Simulation summary

Task: estimate the HSE06 result for melt-quenched amorphous Si–Mg–Ta–O–N (25.6 at.% Si, 7 at.% Mg, 4.4 at.% Ta, 50.4 at.% O and 12.6 at.% N) (remark: a learned potential made the glass).
Answer: calculated gap with tail states 4.26 eV

Q: What does r2SCAN+rVV10 give for amorphous Sb20As17Se63 (remark: a learned potential made the glass)?
A: The density is 4.841 g/cm³, the Young's modulus is 18.1 GPa, the mean bond length is 2.544 Å and the formation energy is -0.101 eV/atom.

Q: What does r2SCAN+rVV10 give for melt-quenched amorphous Zr–Sr–Al–O (24.1 at.% Zr, 6.6 at.% Sr, 5.8 at.% Al and 63.5 at.% O) (remark: a learned potential made the glass)?
A: The density is 4.931 g/cm³, the Young's modulus is 118 GPa, the mean coordination of the cations is 6.10, the mean bond length is 2.181 Å and the formation energy is -3.55 eV/atom.

Q: What does r2SCAN with HSE06's shift give for melt-quenched amorphous GaGeSe (atomic ratio Ga:Ge:Se = 23:28:49) (remark: a learned potential made the glass)?
A: The refractive index at 1550 nm is 3.561.